Computed values

- Zn-precovered Rh(111) slab (15.9 Zn atoms/nm²) with adsorbed Rh(acac)3, 1.57 nm² cell, acac: acetylacetonate: RPBE//rev-vdW-DF2 (remark: the same calculation in rev-vdW-DF2 missed its lab check on clean surfaces) energy of adsorption (negative = exothermic) 0.29 eV